Computed values

H:Si(100)-2×1 with both atoms of every dimer singly terminated, reaction Si-H* + GaMe3 → Si-Me* + GaHMe2 (ligand's swap with surface hydrogen), periodic cell with a 1.18 nm² cross section; RPBE//r2SCAN+rVV10 (remark: not checked against measurements); reaction barrier with respect to the adsorbed initial state 1.44 eV; relative energy of the TS (separated reactants = 0) 1.70 eV; reverse activation barrier E_a,r with respect to the adsorbed products 1.12 eV; effective barrier with desorption included (largest climb from any state to a later one along the reaction path) 1.70 eV
Nb(110) with 0.8 F per nm² on its terrace, etch step *NbF3 + *F → NbF4(g) (the Nb is an adatom, and takes F from the terrace), 1.23 nm² cell; r2SCAN+rVV10 (remark: not checked against measurements; a higher saddle may lie on the way); kinetic barrier 0.41 eV; reverse barrier height referenced to the adsorbed products 0.31 eV
hydroxylated bixbyite In2O3(111) surface with a bridging OH density of 3.4 nm⁻², reaction O-H* + Ta(NMe2)5 → O-Ta(NMe2)4* + HNMe2 (first ligand exchange), 1.78 nm² slab cell; r2SCAN+rVV10 (remark: this method missed its lab check on barriers; a barrierless path may exist); energy barrier measured from the adsorbed state 0.17 eV; saddle-point energy relative to the separated reactants -1.24 eV
LaF3(0001), ligand transfer F* + Al(C2H5)3 → C2H5* + AlF(C2H5)2, which hands C2H5 to a top La atom (originally bonded to 9 F), lateral cell area of 1.33 nm²; RPBE//r2SCAN+rVV10 (remark: r2SCAN+rVV10 missed its lab check on barriers; a higher saddle may lie on the way; a lower path may exist); energy barrier from the adsorbed state 1.73 eV; transition-state energy vs. reactants at infinite separation 1.73 eV; reverse barrier height referenced to the adsorbed products 0.62 eV; overall activation energy with desorption included, taken as the largest climb from any state to a later one 1.73 eV
bare GaAs(110) surface, reaction In(CH3)3(g) → In(CH3)2* + CH3* (dissociative adsorption; In(CH3)2 goes to the As atom and CH3 to the Ga atom) at two top atoms that face each other across a trough (bare Ga and bare As), 1.35 nm² slab cell; r2SCAN+rVV10 (remark: this method missed its lab check on barriers; a lower path may exist; no saddle was found; the barrier from the intact adsorbed state is unknown); activation barrier from the start of the path 0.00 eV
α-cristobalite SiO2(101) with a single-silanol surface concentration of 4.9 × 10¹⁴ cm⁻², reaction O-H* + SiMe(OMe)3 + H2O → O-SiMe(OMe)2* + MeOH + H2O (first ligand exchange), periodic cell with a 1.63 nm² cross section; RPBE//r2SCAN+rVV10 (remark: r2SCAN+rVV10 missed its lab check on barriers); reaction barrier with respect to the adsorbed initial state 1.62 eV; relative energy of the TS (separated reactants = 0) 1.32 eV; reverse activation barrier E_a,r with respect to the adsorbed products 1.61 eV; effective barrier with desorption included (largest climb from any state to a later one along the reaction path) 1.62 eV
Re(0001) with 1.0 O/nm² on the terrace, etch step *Re + *O → ReO(g) (the Re is an adatom, and takes O from the terrace), lateral cell area of 1.05 nm²; r2SCAN+rVV10 (remark: not checked against measurements); kinetic barrier 1.66 eV; reverse barrier from an intermediate 0.64 eV
amorphous Al2SiO5, reaction Al-O + NH3 → Al-NH2 + H-O of one molecule with one Al-O bond, at one 1.8 Å bond picked as typical, with the attacked Al bonded to 4 O, and the leaving O to 3 Al at angles of 123° and 127° to the bond; rev-vdW-DF2 on r2SCAN+rVV10 geometries (remark: barely checked against measurements; a learned potential made the glass; other bonds change too; probably about 0.2 eV too low, to judge by coupled cluster on molecules; the search is unsure in glasses with a metal; includes the molecule's move from another atom, where it may react more easily; the attacked bond doesn't fully break); reaction barrier measured from the molecule's most stable state beside the bond 0.81 eV
amorphous Al2O3 with 7.2×10¹⁴ F atoms/cm², ligand transfer F* + Si(CH3)3(NMe2) → NMe2* + SiF(CH3)3, which hands NMe2 to a top Al atom (originally bonded to 2 O and 2 F), lateral cell area of 1.11 nm²; HSE06-D3(BJ)//r2SCAN+rVV10 (remark: r2SCAN+rVV10 missed its lab check on barriers; a higher saddle may lie on the way; one patch of a glass that a learned potential made; the surface is metastable, as it has a lower form); energy barrier from the adsorbed state 1.04 eV; transition-state energy vs. reactants at infinite separation -0.21 eV; reverse barrier height referenced to the adsorbed products 0.33 eV; overall activation energy with desorption included, taken as the largest climb from any state to a later one 1.11 eV
vitreous Zn2SiO4, reaction Zn-O + HF → Zn-F + H-O of one molecule with one Zn-O bond, for a single typical 1.95 Å bond, target Zn 4-fold coordinated by O, leaving O attached to 1 Si and 2 Zn at 109° and 135° to the bond; PBE0-D3(BJ) on r2SCAN+rVV10 geometries (remark: barely checked against measurements; a learned potential made the glass; other bonds change too; probably about 0.2 eV too low, to judge by coupled cluster on molecules; the search is unsure in glasses with a metal; includes the molecule's move from another atom, where it may react more easily; the attacked bond doesn't fully break; a higher saddle may lie on the way); reaction barrier measured from the molecule's most stable state beside the bond 1.07 eV
amorphous Ta2O5 with 4.7 OH per nm², reaction O-Ti(NMe2)3* + H2O → O-Ti(NMe2)2(OH)* + HNMe2 (co-reactant's ligand exchange; following O-H* + Ti(NMe2)4 → O-Ti(NMe2)3* + HNMe2; the grafted Ti is bonded to two O and one OH of the surface), 1.27 nm² cell; r2SCAN+rVV10 (remark: this method missed its lab check on barriers; a barrierless path may exist; a higher saddle may lie on the way; a lower path may exist; one patch of a glass that a learned potential made; other bonds change too); energy barrier measured from the adsorbed state 0.56 eV; saddle-point energy relative to the separated reactants -0.32 eV; E_b,rev referenced to the adsorbed products 0.75 eV
TiN(100) clean surface, reaction InMe3 → InMe2* + Me* (dissociative adsorption), 1.16 nm² slab cell; r2SCAN+rVV10 (remark: this method missed its lab check on barriers; a structure isn't fully relaxed); energy barrier measured from the adsorbed state 0.63 eV; saddle-point energy relative to the separated reactants -0.85 eV; ΔE‡_rev 0.10 eV; ΔE‡_overall, largest rise from any state to a subsequent one 0.63 eV
LiF(100), ligand transfer F* + TiBr4 → Br* + TiFBr3, which hands Br to a top Li atom (originally bonded to 5 F), lateral cell area of 1.18 nm²; RPBE//r2SCAN+rVV10 (remark: r2SCAN+rVV10 missed its lab check on barriers; a lower path may exist; the saddle covers only part of the step); activation barrier relative to the initial state 0.31 eV; transition-state energy vs. reactants at infinite separation 0.60 eV; overall activation energy with desorption included, taken as the largest climb from any state to a later one 0.60 eV
H-terminated Ge(111) (one H per surface Ge atom), etch step (*Ge)GeH2(OH) + HF(g) + H2O(g) → *GeH + GeH2F(OH)(g) + H2O(g) (HF breaking the last Ge-Ge back bond, with H2O as the proton's relay), periodic slab with a lateral area of 1.25 nm²; r2SCAN+rVV10 (remark: this method missed its lab check on barriers); activation energy E_a with respect to the adsorbed reactant state 1.60 eV; relative TS energy (separated reactants = 0) 0.52 eV; reverse activation barrier with respect to the adsorbed final state 1.13 eV; effective barrier (largest energy rise from an earlier to a later state along the pathway, including desorption) 1.60 eV
otherwise clean In0.25Ga0.75N(10-10), reaction NH3(g) + CH3* → NH2* + CH4(g) (exchange with a surface group; the molecule's H atom bonds to the surface group's C atom, and the rest of the molecule stays on the surface) at a surface Ga atom, a neighbouring N bears H, 1.39 nm² cell; RPBE//r2SCAN+rVV10 (remark: not checked against measurements; a higher saddle may lie on the way; one random arrangement of the alloy; the barrier may be largely the molecule's release from another site; the saddle covers only a later part of the step); energy barrier measured from the adsorbed state 1.55 eV; saddle-point energy relative to the separated reactants 0.61 eV
ScF3(100) at its sixfold site, ligand transfer F* + Si(CH3)4 → CH3* + SiF(CH3)3, which hands CH3 to a top Sc atom (originally bonded to 6 F), 1.62 nm² cell; RPBE//r2SCAN+rVV10 (remark: r2SCAN+rVV10 missed its lab check on barriers); energy barrier from the adsorbed state 2.40 eV; transition-state energy vs. reactants at infinite separation 2.30 eV; reverse barrier from an intermediate 1.05 eV; overall activation energy with desorption included, taken as the largest climb from any state to a later one 2.40 eV
bare bixbyite Y2O3(111) surface, ligand transfer O* + SO2Cl2 → O-SO2Cl* + Cl*, which hands Cl to a top Y atom (originally bonded to 5 O), lateral cell area of 1.94 nm²; r2SCAN+rVV10 (remark: not checked against measurements; a barrierless path may exist; a higher saddle may lie on the way; the saddle covers only a later part of the step); energy barrier from the adsorbed state 0.29 eV; transition-state energy vs. reactants at infinite separation -0.84 eV; max_(i<j) (E_j − E_i) along the reaction path 0.29 eV
hydroxylated β-Ga2O3(010), with 5.8 terminal OH and 5.8 bridging OH per nm², reaction O-H* + Ga(NEt2)3 → O-Ga(NEt2)2* + HNEt2 (first ligand exchange), 1.37 nm² cell; rev-vdW-DF2//r2SCAN+rVV10 (remark: r2SCAN+rVV10 missed its lab check on barriers); energy barrier measured from the adsorbed state 0.10 eV; saddle-point energy relative to the separated reactants -1.40 eV; E_b,rev referenced to the adsorbed products 0.05 eV
(0001) surface of InN, hydrogen-terminated away from the reaction site, reaction SiH2(g) + NH2* → NH(SiH3)* (insertion in a surface bond) at a surface In atom, θ_H = 0.75 ML, neighbouring In site occupied by H, cell area 1.30 nm²; r2SCAN+rVV10 (remark: not checked against measurements; a higher saddle may lie on the way; the surface rearranged as it relaxed); energy barrier measured from the adsorbed state 3.34 eV; ΔE‡_rev 2.58 eV
HfF4(100), ligand transfer F* + AlCl3 → Cl* + AlFCl2, which hands Cl to a top Hf atom (originally bonded to 6 F), 1.52 nm² cell; rev-vdW-DF2//r2SCAN+rVV10 (remark: r2SCAN+rVV10 missed its lab check on barriers); energy barrier from the adsorbed state 0.34 eV; transition-state energy vs. reactants at infinite separation -1.08 eV; reverse barrier height referenced to the adsorbed products 0.45 eV
β-Si3N4(0001) surface with 6.0 NH2 and 6.0 NH groups per nm², etch step (*N)2(*NH)Si(NH2) + HI(g) → (*N)2(*NH)SiI + NH3(g) (HI replacing NH2), lateral cell area of 1.50 nm²; ωB97M-V//r2SCAN+rVV10 (remark: r2SCAN+rVV10 missed its lab check on barriers; a higher saddle may lie on the way; the saddle covers only a later part of the step; the saddle may be that of another motion); energy barrier from the adsorbed state 1.90 eV
CaF2(111), ligand transfer F* + HBr → Br* + HF, which hands Br to a top Ca atom (originally bonded to 7 F), 1.52 nm² cell; RPBE//r2SCAN+rVV10 (remark: r2SCAN+rVV10 missed its lab check on barriers; a barrierless path may exist; a higher saddle may lie on the way; the saddle covers only a later part of the step); activation barrier relative to the initial state 0.11 eV; transition-state energy vs. reactants at infinite separation 0.16 eV
GaN(10-10) with Ga-NH2 and N-H surface groups, one on each top Ga and N atom, reaction NH2* + N2H4 → NHNH2* + NH3 (surface group's replacement), 0.99 nm² slab cell; ωB97M-V//r2SCAN+rVV10 (remark: not checked against measurements; a lower path may exist); energy barrier measured from the adsorbed state 1.90 eV; saddle-point energy relative to the separated reactants 1.35 eV; E_b,rev referenced to the adsorbed products 1.75 eV
AlN(10-10) passivated with one NH2 group per top-layer Al and one H atom per top-layer N, reaction N-AlH2(NEtMe2)* + NH3 → N-AlH(NH2)(NEtMe2)* + H2 (co-reactant's ligand exchange; following N-H* + AlH3(NEtMe2) → N-AlH2(NEtMe2)* + H2; the grafted Al is bonded to one N and two NH2 of the surface), periodic cell with a 0.93 nm² cross section; RPBE//r2SCAN+rVV10 (remark: r2SCAN+rVV10 missed its lab check on barriers; a ligand had already left the adsorbed group, unlike in the equation; the reference surface relaxed to a lower form; the starting fragment isn't quite the equation's); reaction barrier with respect to the adsorbed initial state 0.38 eV; relative energy of the TS (separated reactants = 0) 0.72 eV; reverse activation barrier E_a,r with respect to the adsorbed products 1.00 eV; effective barrier with desorption included (largest climb from any state to a later one along the reaction path) 0.72 eV